Within optB88-vdW on rev-vdW-DF2 geometries, an ordered monolayer of the carboxylic acid C3H6O2 (R-COOH → RCOO* + ½ H2, R = ethyl) on bare Cu(100) surface (molecules packed at 5.26 per nm², 2 to a cell) (remark: this kind of calculation missed its lab check; such changes were mostly too negative; noisy by about 0.05 eV) is found to have an overlayer-induced change in work function ΔW of -0.79 eV. An ordered monolayer of the phosphonic acid C12H27O3P (R-PO(OH)2 → RPO3* + H2, R = dodecyl) on bare Au(111) surface (molecules packed at 3.43 per nm², 1 to a cell) was studied in optB88-vdW on rev-vdW-DF2 geometries (remark: this kind of calculation missed its lab check; such changes were mostly too negative; noisy by about 0.05 eV; without the herringbone reconstruction), where its overlayer-induced change in work function ΔW equals -0.02 eV. An ordered monolayer of the amine C6H7N (R-NH2 → RNH2*, R = phenyl) on bare W(110) surface (molecules packed at 4.72 per nm², 2 to a cell) was studied in optB88-vdW on rev-vdW-DF2 geometries (remark: this kind of calculation missed its lab check; such changes were mostly too negative; noisy by about 0.05 eV), where its overlayer-induced change in work function ΔW equals -2.48 eV. Within r2SCAN+rVV10 on rev-vdW-DF2 geometries, an ordered monolayer of the phosphonic acid C6H7O3P (R-PO(OH)2 → RPO3H* + H*, R = phenyl, H* on a surface anion) on bare α-Al2O3(0001) (3.41 molecules per nm², 2 per cell) (remark: this kind of calculation missed its lab check; such changes were mostly too negative; protons moved, so the layer isn't quite the equation's product; includes a rearrangement of the surface) is found to have a work function shift relative to the uncoated surface, from the vacuum potential step in the absence of band bending of -0.62 eV. An ordered monolayer of the thiol C12H10S (R-SH → RS* + ½ H2, R = biphenyl-4-yl) on bare TiN(100) (3.74 molecules per nm², 1 per cell) was studied in r2SCAN+rVV10 on rev-vdW-DF2 geometries (remark: this kind of calculation missed its lab check; such changes were mostly too negative), where its overlayer-induced change in work function ΔW equals 1.02 eV. Within BEEF-vdW on rev-vdW-DF2 geometries, an ordered monolayer of the carboxylic acid C9H18O2 (R-COOH → RCOO* + ½ H2, R = octyl) on bare Ta(110) (3.72 molecules per nm², 2 per cell) (remark: this kind of calculation missed its lab check; such changes were mostly too negative; a carboxylate has bent over, and binds through its carbon too) is found to have an overlayer-induced change in work function ΔW of -1.25 eV. An ordered monolayer of the carboxylic acid C5H10O2 (R-COOH → RCOO* + ½ H2, R = butyl) on bare Co(0001) surface (molecules packed at 5.44 per nm², 2 to a cell) was studied in r2SCAN+rVV10 on rev-vdW-DF2 geometries (remark: this kind of calculation missed its lab check; such changes were mostly too negative), where its overlayer-induced change in work function ΔW equals -1.60 eV. An ordered monolayer of the phosphonic acid C12H27O3P (R-PO(OH)2 → RPO3H* + ½ H2, R = dodecyl) on bare Ag(111) (3.47 molecules per nm², 1 per cell) was studied in rev-vdW-DF2 (remark: this kind of calculation missed its lab check; such changes were mostly too negative), where its overlayer-induced change in work function ΔW equals -0.59 eV.